Simulation summary

Si(111) with one Br on each top Si atom, etch step (*Si)2SiBr2 → the surface without it + SiBr2(g) (SiBr2 leaving; once the site has reacted with 1 HBr), 1.15 nm² cell by transition-state theory on RPBE//r2SCAN+rVV10 (remark: r2SCAN+rVV10 missed its lab check on barriers; includes the strain of a crowded layer; other bonds change too) -> base-10 logarithm of the rate constant over the barrier, in s⁻¹, at 25 °C 6.9, base-10 logarithm of the rate constant over the barrier, in s⁻¹, at 250 °C 9.8, base-10 logarithm of the rate constant over the barrier, in s⁻¹, at 600 °C 11.4
H-covered Si(001) 2×1 with one Sb atom bonded to the first atom as its dimer partner, reaction H* + H* → H2(g) (recombinative desorption) at neighbouring atoms of two dimers in one row (Si-H and Si-H), no H on Sb, 2.36 nm² cell by transition-state theory on r2SCAN+rVV10 (remark: this method missed its lab check on barriers) -> log k (base 10, s⁻¹), 400 °C -3.2, log k (base 10, s⁻¹), 600 °C 0.8, log k (base 10, s⁻¹), 800 °C 3.3, log k (base 10, s⁻¹), 1000 °C 5.0
silanol-terminated SiO₂(101) in the α-cristobalite structure, αOH = 4.9 OH/nm² (single silanols only), reaction O-AlMe(OiPr)* → O-AlMe(OH)* + MeCH=CH2 (alkene elimination; following O-H* + AlMe2(OiPr) → O-AlMe(OiPr)* + CH4; the grafted Al is bonded to one O and one OH of the surface), 1.63 nm² cell by transition-state theory on HSE06-D3(BJ)//r2SCAN+rVV10 (remark: not checked against measurements) -> log k (base 10, s⁻¹), 100 °C -14.6, log k (base 10, s⁻¹), 200 °C -8.7, log k (base 10, s⁻¹), 300 °C -4.9, log k (base 10, s⁻¹), 400 °C -2.2
otherwise clean (2×4)-reconstructed (001) surface of GaP with mixed dimers, reaction C2H5* → H* + C2H4(g) (β-hydride elimination; the group's β H atom goes to a surface P atom that is bonded to its site) at the two atoms of one dimer (Ga-C2H5 and bare P), 2.36 nm² cell by transition-state theory on RPBE//r2SCAN+rVV10 (remark: not checked against measurements) -> log k (base 10, s⁻¹), 400 °C 5.4, log k (base 10, s⁻¹), 550 °C 6.8, log k (base 10, s⁻¹), 700 °C 7.8